DFT results

formula	symmetry	case	functional	remark	result
La$_4$SrTe$_5$	I4/mmm	neutral Sr interstitial, 30-site supercell	r2SCAN	-	N(E) within ~0.4 eV of E$_F$ 0.623 states/eV per atom
CuScBaSe$_3$	P2$_1$/m	Se-site Br (next to 1 Cu and 2 Sc), 1 of 12 replaced	r2SCAN+rVV10	doubtful	total spin magnetic moment of the cell 0.185 μB; largest on-site spin moment 0.045 μB
AgNiCo$_2$	P4/mmm	Ni-site Zn, 1 of 8 replaced	vdW-DF2	doubtful	total spin magnetic moment of the cell 29.37 μB
Cu$_2$AgRu	-	thin (11$\bar{2}$0)-oriented layer, ~8 Å thick	r2SCAN	-	magnetic moment 0.20 μB/atom
SbPbF$_7$	P$\bar{1}$	Pb-site In, 1 of 4 replaced	r2SCAN+rVV10	-	calculated largest energy gap near the Fermi level 2.505 eV; calculated energy gap between occupied and unoccupied states 1.264 eV
RuTiO$_4$	P2$_1$/c	(001)-oriented surface, 9.7 Å slab	r2SCAN	-	work function Φ 5.73 eV
CdCu$_2$O$_4$	I4$_1$/a	-	HSE06	-	unit-cell edge length a 5.686 Å; length of lattice vector c 9.269 Å
NiFe$_3$Co$_4$	P$\bar{4}$m2	-	PBEsol	-	magnetic moment 1.81 μB/atom